Calculations on the C2H4/Ru(0001) adsorption system with r2SCAN+rVV10//rev-vdW-DF2 (remark: the same calculation in rev-vdW-DF2 missed its lab check) yield a binding energy to the surface (negative if bound) of -1.72 eV and a ΔEf [CH4(g)/H2(g) reference] of 0.89 eV. With r2SCAN-D4//ωB97X-D3(BJ), we obtain for the gas-phase ion-pair formation e⁻ + GeBr3I → GeBr2I⁺ + Br⁻ + e⁻ (remark: not checked against measurements) a thermochemical threshold at 0 K of 7.61 eV. Calculations on the aqueous cleavage of the Si-H bond of Si(SiH3)(NH2)(OH)-H (a cluster model of silicon with nitrogen) by F⁻ (3 further explicit waters, etchant at 1 mol/L, an alternative to the lowest path found, associative path) with r2SCAN-D4/SMD//B3LYP-D4 (remark: this method missed its lab check) yield an effective activation Gibbs energy at 25 °C (maximum rise above the lowest preceding minimum, reactants included) of 67.6 kJ mol⁻¹. Calculations on GeH2 adsorbed on bare Cu(111) (coverage 1.14 per nm², intact) with rev-vdW-DF2 (remark: at best metastable, as a reacted form is lower in r2SCAN+rVV10) yield a shortest Ge(adsorbate)-Cu(surface) bond length of 2.44 Å. Calculations on an O atom (bonded to 3 Ga at 1.80 to 1.96 Å) in Ga2O3 in the amorphous phase (defect-free, quenched sample 2) with LAK on r2SCAN geometries (remark: such values missed their lab check; a learned potential made the glass) yield a ¹⁷O C_Q of 4.58 MHz. Calculations on an isolated pair of neutral Ca and Ga atoms (lowest electronic state found, classical scattering by the repulsive part of the potential, by centre-of-mass energy) with scalar-relativistic PBE0 (remark: not checked against measurements) yield a momentum-transfer cross section at 100 eV of 3.70 Å², a momentum-transfer cross section at 300 eV of 2.11 Å², a momentum-transfer cross section at 1000 eV of 1.06 Å² and a momentum-transfer cross section at 3000 eV of 0.532 Å². With r2SCAN with HSE06 band edges, we obtain for an interstitial zinc atom (Zn_{i}) in zinc-blende AlAs (remark: a further charge may be stable; a lower state may be missing) a highest thermodynamically stable charge state of 2 e and a q_min (lowest stable charge state) of 0.00 e. With B2GP-PLYP-D3(BJ)//ωB97X-D3(BJ), we obtain for the gas-phase electron-impact dissociative ionization e + W(C6H6)(CO)3 → W(CO)3⁺ + C6H6 + 2e (remark: not checked against measurements) a thermochemical threshold at 0 K of 11.77 eV. With r2SCAN + T-matrix and Boltzmann transport, we obtain for an yttrium dopant on a zinc site (YZn) in ZnInGaO4 [No. 160] (ordered model, charge +1, no free-carrier scattering, 1e20 defects/cm³) (remark: this method missed its lab check on dopants that give free carriers; the defect's scattering is probably a little low; the real, disordered material conducts heat much less well) a mean defect-induced phonon scattering rate at 0.5 THz of 0.044 ns⁻¹, a mean defect-induced phonon scattering rate at 1 THz of 0.65 ns⁻¹, a mean defect-induced phonon scattering rate at 1.5 THz of 5.7 ns⁻¹, a mean defect-induced phonon scattering rate at 2 THz of 21 ns⁻¹, a mean defect-induced phonon scattering rate at 3 THz of 63 ns⁻¹ and a mean defect-induced phonon scattering rate at 4 THz of 22 ns⁻¹. With DFT-HSE06, we obtain for F on O's site next to a vacancy of Al in alpha-Al2O3 [R-3c] (charge -1, spin 1/2, about C1 symmetry, nucleus: F with 3 Al at 1.84 to 2.05 Å, part of the defect, 3.1 Å from the atom with the most spin) (remark: in a test radical the isotropic part was over 25% off the all-electron value) a principal value of A(¹⁹F) with the smallest magnitude of -4.74 MHz, a principal fluorine-19 hyperfine coupling of intermediate magnitude of -4.89 MHz, a ¹⁹F principal hyperfine coupling constant (largest in magnitude) of 5.76 MHz and a core spin-polarization component of the ¹⁹F isotropic HFCC of -0.95 MHz. With LAK on r2SCAN geometries, we obtain for an In atom (bonded to 6 O at 2.08 to 2.32 Å) in amorphous multicomponent oxide with In, Ga and Zn cations in a mole ratio of 2:1:3 (defect-free, quenched sample 2) (remark: such values missed their lab check, which had only other elements; a learned potential made the glass) an indium-115 quadrupolar coupling C_Q of 192 MHz. With r2SCAN-D4//ωB97X-D3(BJ), we obtain for Cl⁺ fragment ion production via e⁻ + ClCN → CN + Cl⁺ + 2e⁻ in the gas phase (parent molecule: cyanogen chloride) a thermochemical threshold at 0 K of 17.47 eV. Calculations on O3 on bare C-type (bixbyite) Y2O3(111) (coverage 0.52 per nm², intact) with r2SCAN+rVV10 (remark: the gap nearly closes, so it's sensitive to the cell and method) yield a shortest O(adsorbate)-Y(surface) bond length of 2.44 Å and a largest change in O–O bond distance upon adsorption of 0.145 Å. Calculations on Ir(EtCp)(cod) adsorbed on Ir(111) (cod: 1,5-cyclooctadiene) with rev-vdW-DF2 (remark: this method missed its lab check) yield a binding energy to the surface (negative if bound) of -1.34 eV and a formation energy (reference species: Ir(s), CH4(g), H2(g)) of 14.05 eV. Calculations on a silicon self-interstitial neighboring a substitutional germanium impurity (Si_{i}–Ge_{Si}) in c-Si (charge +2, atom: Ge with 5 Si at 2.40 to 2.80 Å, part of the defect) with HSE06 ΔSCF on r2SCAN geometries (remark: such values missed their lab check; one k-point can split like atoms by about 0.3 eV) yield a Ge 2p core-level binding energy shift relative to substitutional Ge on the Si site in charge state 0 of 0.85 eV. Calculations on gaseous [InI3]2 with PBE0-D3(BJ) yield a shortest In-I distance, centre to ligand of 2.646 Å, a longest In-I bond length, centre to ligand of 2.856 Å, a q_IAO of the central In of 0.38 e, a Q_Bader of the central In of 1.16 e and a M···M distance (M = central atom) of 3.814 Å. Calculations on a regular silicon-silicon bond near the interface of SiO2 with (001) silicon (structural model 2) (0.7 Å into the Si from interface 1, at a site bonded to 1 O + 3 Si, Fermi level at the VBM of Si) with HISS (remark: one site in one model; not checked against measurements) yield an E_f(q = 0) relative to the neutral as-built site of 0.00 eV. With a collision-limit estimate on ωB97M(2)//PBE0-D3(BJ), we obtain for the gas-phase reaction SeMe(OH) → SeMe + OH (remark: not checked against measurements) a log10 k∞ (s⁻¹), upper bound, 200 °C of -12.9, a log10 k∞ (s⁻¹), upper bound, 300 °C of -7.7 and a log10 k∞ (s⁻¹), upper bound, 400 °C of -4.0. With r2SCAN+rVV10, we obtain for the reaction Si-CH3 + HCl → Si-Cl + CH4 of one molecule with one Si-CH3 bond in organosilicate glass (SiCOH) with one methyl group to three Si (modelled as Si30C10O55H30) (at one 1.83 Å bond picked as typical, with the attacked Si bonded to 3 O and 1 C, and the leaving C to 3 H and 1 Si at angles of 109°, 111° and 112° to the bond) (remark: not checked against measurements; the glass is a bond-switching model) an energy of the molecular precursor state relative to the gas-phase molecule plus the empty glass of -0.25 eV. Calculations on interstitial O in amorphous In-Zn-O with an In/Zn atomic ratio of 1/1 (at a site where it rests at charge 0 as a peroxide ion, with O bonded to Zn at 1.94 Å, In at 2.22 Å, Zn at 2.38 Å, and O bonded to Zn at 1.95 Å, In at 2.28 Å, Zn at 2.47 Å) with DFT-HSE06 (remark: a learned potential made the glass; not checked against measurements, and a related check on crystals missed; a single hole may be bound too weakly; one site in one model) yield an effective correlation energy U_eff of -1.01 eV. With r2SCAN+rVV10, we obtain for an isolated slab with 4 metal-atom layers built from bulk P21/c ZrO2 in the (-111) orientation (bare) (remark: not checked against measurements) a mean cation q_Bader (cation layer 1 from the surface, two-face average) of 2.64 e and a mean cation q_Bader (cation layer 2 from the surface, two-face average) of 2.68 e. Calculations on the aqueous cleavage of the Sn-O bond of Sn(CH3)(OH)2-OSn(OH)2CH3 (a cluster model of a tin-oxo resist) by two HF (3 further explicit waters, etchant at 1 mol/L, its parts already together, a path on which the metal first binds the new group) with ωB97M-V/SMD//B3LYP-D4 (remark: this method missed its lab check; the change with temperature is unreliable; the metal has fewer neighbors than in many solids, so may react far more easily than its film; the metal may hold too few waters; ωB97M-V's barriers on metals are below measured ones; forms with a further bridge, which can be much lower, were left out) yield an effective activation Gibbs energy at 80 °C (maximum rise above the lowest preceding minimum, reactants included) of 34.6 kJ mol⁻¹ and a log10(k_Eyring/s⁻¹) per bond at 80 °C with 1 mol/L pre-associated etchant of 7.8. Calculations on an arsenic dopant on a zinc site (AsZn) in wurtzite ZnO [No. 186] (charge +2, spin 1/2, about C3v symmetry, nucleus: O with 1 As at 1.86 Å and 3 Zn at 2.09 to 2.14 Å, 1.86 Å from the atom with the most spin, mean of 3 alike) with r2SCAN on HSE06 geometries (remark: this charge is never the stable one) yield a quadrupolar coupling constant χ of oxygen-17 of -5.39 MHz and a net unpaired spin inside the atomic Voronoi polyhedron of 0.156 electrons. With r2SCAN on r2SCAN+rVV10 geometries, we obtain for the reaction As-As + H2O → As-OH + H-As of one molecule with one As-As bond in As2Se3 glass (at one 2.57 Å bond picked for a low transition state and for a low product, with the attacked As bonded to 2 Se and 1 As, and the leaving As to 2 Se and 1 As at angles of 97° and 98° to the bond) (remark: barely checked against measurements; a learned potential made the glass; probably about 0.2 eV too low, to judge by coupled cluster on molecules; a higher saddle may lie on the way) an ETS (vs. free gas + empty glass) of 1.08 eV and a barrier height from the molecule's lowest-energy configuration adjacent to the bond of 1.23 eV.